First-principles data

Within r2SCAN meta-GGA, SmSF (P4/nmm, No. 129) is found to have a DOS within ~0.4 eV of E_F of 0.848 states/eV per atom, a near-E_F spin polarization of 92.18 % and a largest on-site spin moment of 5.128 μB. Within r2SCAN meta-GGA, Ca2Sn2AsP (P4mm) is found to have a ΔE_f of -0.86 eV atom⁻¹.